Computed values

Crystal	Symmetry	Functional	Result	measured
HfZrSnS6	P3m1, #156	HSE06@PBE	calculated minimum direct band gap 2.633 eV	-
AuZn	R-3m, #166	vdW-DF-cx	ΔE_f -0.14 eV atom⁻¹	AuZn (Pm-3m): formation enthalpy = -46.1 kJ/mol (298 K)